Calculated properties

[CCSD(T)//ωB97X-D3(BJ)] vapor-phase conversion of SnH(CH3)3 and AlH3 into SnH2(CH3)2 and AlH2(CH3) by exchange of ligands (remark: not checked against measurements; its basis overbinds saddles with such heavy atoms, so the barrier is probably too low): activation enthalpy at 298 K (from separated reactants, singlet path) = 26.3 kJ/mol
[DFT (r2SCAN)] N1 Ti1 (No. 225), phosphorus in an interstitial position (P(i)), ground-state site, kick-out geometry with P on the N site, P neighbors: 6 Ti and 2 N, matrix N shifted off-lattice, P source gas: P2 (remark: not checked against measurements; the small cell strains the interstitial, raising its energy): solution energy (without zero-point energy) = 7.44 eV, solution energy (with zero-point energy) = 7.50 eV
[DFT-PBEsol] rock salt AlN with Li on 8.33% of the cation sites and Ta on 8.33% of the cation sites, stress-free, one quasi-random Al40Li4Ta4N48 cell (remark: the same calculation in r2SCAN+rVV10 missed its lab check): energy relative to the wurtzite phase = 21.3 meV per formula unit
[PBEsol on r²SCAN geometries] K on Ti's site in amorphous Ti35Al15N50, mean over sites (remark: not checked against measurements; a learned potential made the glass): substitution energy (against bulk K and bulk Ti) = 3.68 eV
[r²SCAN-D4/SMD//B3LYP-D4] aqueous-phase scission of the hafnium–oxygen bond in Hf(OH)3-OHf(OH)3 (a molecular model for HfO2) by the F⁻ ion, 2 additional explicit water molecules, 1 M etchant, pathway in which the metal first binds the incoming group (remark: this method missed its lab check; the change with temperature is unreliable; the metal has fewer neighbors than in many solids, so may react far more easily than its film; the metal may hold too few waters; ωB97M-V's barriers on metals are below measured ones; forms with a further bridge, which can be much lower, were left out): log10 of the Eyring rate per bond in s⁻¹ (80 °C, 1 mol/L of etchant) = 5.5
[transition-state theory on RPBE//r²SCAN+rVV10] hydroxylated rutile SnO2(110), with 4.7 terminal OH and 4.7 bridging OH per nm², reaction O-Sn(NMe2)3* + O3 → O-Sn(NMe2)2(NMeCH2-OOOH)* (oxidant's insertion; following O-H* + Sn(NMe2)4 → O-Sn(NMe2)3* + HNMe2; the grafted Sn is bonded to one O and one OH of the surface), 1.29 nm² cell (remark: not checked against measurements; one determinant describes ozone poorly; sensitive to the slab's thickness; the starting surface has a lower form): log10 of the rate constant of crossing the barrier in s⁻¹ (from an intermediate, 100 °C) = 4.3, log10 of the rate constant of crossing the barrier in s⁻¹ (from an intermediate, 200 °C) = 5.8, log10 of the rate constant of crossing the barrier in s⁻¹ (from an intermediate, 300 °C) = 6.8, log10 of the rate constant of crossing the barrier in s⁻¹ (from an intermediate, 400 °C) = 7.5
[harmonic transition-state theory on RPBE//rev-vdW-DF2] reaction Al(N(CH3)2)3* → Al(N(CH3)2)2* + N(CH3)2* on Al/Cu-terminated θ-CuAl2(101): log10 of the forward rate constant in s⁻¹ (200 °C) = 9.2, log10 of the forward rate constant in s⁻¹ (300 °C) = 9.9, log10 of the forward rate constant in s⁻¹ (400 °C) = 10.4, log10 of the backward rate constant in s⁻¹ (300 °C, per site at unit coverages) = 10.7, log10 of the reaction probability per collision from the gas (300 °C) = -3.3
[DFT (r2SCAN)] amorphous InGaO_x (In/Ga = 1/1), O atom (bonded to 1 In and 2 Ga; 3.16 Å from the defect) at interstitial H (charge +1; as a hydroxyl; nearest metals In at 2.4 Å, Ga at 2.4 Å, Ga at 2.5 Å, In at 2.6 Å and In at 3.8 Å) (remark: such values missed their lab check; a learned potential made the glass): quadrupole coupling C_Q of ¹⁷O = 3.77 MHz, field-gradient asymmetry η = 0.70
[LAK on r²SCAN geometries] InAlP2:Mg (P-4m2, [Mg] = 3.4×10²⁰ cm⁻³, 3.12% of In sites), neutral dopants arranged periodically in an ordered alloy, fixed undoped r2SCAN cell, without spin-orbit interaction (remark: the same calculation in HSE06 missed its lab check): computed change in the band gap on doping (between the host-like band edges) = 0.000 eV
[r²SCAN ΔSCF on r²SCAN+rVV10 geometries] pristine β-Si3N4(0001), C atom (bonded to 4 F) of intact adsorbed CF4, coverage = 0.67/nm2 (remark: not checked against measurements; the surface is metastable, as it has a lower form; at best metastable, as a reacted form is lower): initial-state part of the C 1s shift (relative to C bonded to 4 F in gaseous CF4) = 1.69 eV
[HISS] interstitial O near the interface of amorphous HfO2 on amorphous Al2O3, 3.2 Å into the amorphous HfO2 from interface 2, bonded to 1 Al + 1 Hf + 1 O at charge +2, bonded to 1 Al + 2 Hf at charge -2 (remark: one site in one model; a metastable level in HSE06; the same calculation in HSE06 missed its lab check): transition level above valence band of amorphous HfO2 (0/-1) = 2.91 eV
[r²SCAN on an unrelaxed geometry taken from a crystal] gaseous W(iPr-amd)(C5Me5)(C3H9NSi) (C3H9NSi has SMILES C[Si](C)(C)[N-2]), from the crystal with space group P21/c, 8 formula units per primitive cell: energy of the S = 1 state relative to the S = 0 state = 185 kJ/mol
[rev-vdW-DF2] pristine AlN(10-10), ordered monolayer of the thiol C11H25NS (R-SH → RS* + H*, R = 11-aminoundecyl, H* on a surface anion), areal density 4.32 nm⁻², 2-molecule supercell (remark: this kind of calculation missed its lab check): monolayer thickness (from the uncoated surface's top atom to the molecules', not counting H) = 13.8 Å
[HSE06 + one-dimensional multiphonon theory] hexagonal GaN, substitutional beryllium on the gallium site neighboring a gallium monovacancy (Be(Ga)–V(Ga)), μ_tot(q = +1) = 1 μB, μ_tot(q = 0) = 0 μB, q = 0 in a metastable atomic configuration (remark: the same atoms are lower as another defect; other routes probably dominate; such values missed their lab check badly, and real capture can be far faster): direct multiphonon capture cross-section at 300 K (electron capture at charge +1) = 1.4e-18 cm², direct multiphonon capture cross-section at 150 K (electron capture at charge +1) = 1.1e-18 cm², direct multiphonon capture cross-section at 450 K (electron capture at charge +1) = 2.5e-18 cm², direct multiphonon capture coefficient at 300 K (electron capture at charge +1) = 3.7e-11 cm³/s, activation energy of the capture cross-section near 300 K (electron capture at charge +1) = 0.03 eV
[r²SCAN+rVV10] polar orthorhombic (Pca21) Hf0.5Zr0.5O2 with Sn on 6.25% of the cation sites, epitaxially strained to the (001) plane of the polar phase at -2% biaxial strain, in its own lowest-energy orientation, single Hf15Zr15Sn2O64 SQS: effective coordination number of O = 3.4, mean bond length of O = 2.134 Å
[LAK on r²SCAN geometries] amorphous In2O3, O atom (bonded to 3 In; 3.86 Å from the defect) at interstitial H (charge -1; as a hydroxyl; nearest metals In at 2.5 Å, In at 2.7 Å, In at 2.8 Å, In at 2.9 Å and In at 2.9 Å) (remark: such values missed their lab check; a learned potential made the glass; it may ionize in a larger cell; metals trap two of the electrons, and in HSE06 such forms are almost never as stable as charge +1; includes a lasting rearrangement of the glass): quadrupole coupling C_Q of ¹⁷O = 3.87 MHz